First-principles data

We ran MS-PBEl on C7H5BrO2 in P21 (remark: doubtful) and found that its hole conductivity effective mass (directional harmonic mean) is 3.544 m0.

When ZrPt6Ag in P4/mmm (-1.2% biaxial strain in the (001) plane) is calculated with EAM (force field), the cell volume per atom is 16.1 Å^3/atom.